Calculated properties

* rutile-type chromium dioxide: LDA (remark: not the ground state) net magnetization 0.0 μB per atom [measured: saturation moment per atom = 0.677 μB (extrapolated to 0 K)]
* Ag2CO3 [P21/m]: PBEsol electron effective mass m* 0.79 m_0